Simulation summary

| Formula | Space group | Theory | ΔE_f [eV per atom] |
|---|---|---|---|
| Ti2GeN | R-3m | HSE | -1.18 |